Calculated properties

CdMg2ZnS4 [P3m1], P3m1 order with 30% unlike pairs / DFT-PBEsol / ΔE relative to the P3m1 ordered structure (20% unlike pairs) 0.148 meV/atom